Calculated properties

Task: estimate the HSE06 result for silicon at the aluminum position (SiAl) in In2AlN3 (Cmc2_1).
Answer: (0/1+) charge transition level above the VBM 2.04 eV and (0/1+) charge transition level below the CBM 0.02 eV

Q: What does HSE06 give for Al on Hf's site next to Nb on Hf's site in monoclinic HfO2 (P21/c) (remark: the host may rearrange around Al_Hf(+1))?
A: The binding energy (Fermi level at the host's own trapped hole's level, energy released on pairing) is -0.17 eV.

Q: What does r²SCAN give for the (110) surface of BaPd2P4 (I4/mmm) (ending in Ba over 2 P and, on the other side, ending in 2 P over 2 Pd)?
A: The γ_avg is 0.72 J/m² and the average tensile surface stress (τ11 + τ22)/2 is -0.5 N/m.

Task: estimate the r2SCAN on a learned potential's paths result for calcium vacancy diffusion in scheelite calcium tungstate (ion charge: 2, path: the easiest).
Answer: diffusion barrier 1.94 eV

Q: What does r2SCAN with HSE06 band edges give for lithium at the magnesium position (LiMg) in MgZrN2 (R-3m)?
A: The (1−/0) charge transition level above the VBM is 0.01 eV and the (1−/0) charge transition level below the CBM is 2.04 eV.

Task: estimate the HSE06 result for samarium at the strontium position (SmSr) in Li4SrP2 (R-3m) (remark: 4f levels left out).
Answer: (0/1+) charge transition level above the VBM 1.62 eV and (0/1+) charge transition level below the CBM 0.03 eV

Task: estimate the r²SCAN result for CaY3In2 (0 0 1) (Pmma) (terminated by 2 Ca over YIn).
Answer: WF 2.86 eV

Q: What does r2SCAN with HSE06 band edges give for As on O's site in B-Ta2O5 (C2/c) (site 8f at 0.11 0.45 0.97) (remark: further charges may be stable)?
A: The zero-phonon line (ZPL) for hole capture at q = -1 is 3.50 eV, the Franck–Condon shift for hole capture at charge -1 is 0.77 eV, the mean phonon energy Eph for capture of a hole by the -1 charge state is 58 meV, the lower bound to the Huang-Rhys S factor for hole capture at a centre in charge state -1 is 13.3, the classical energy barrier for hole capture by multiphonon emission at charge -1 is 2.40 eV and the PL band maximum ħω_max for radiative capture of a VBM hole in charge state -1 is 2.73 eV.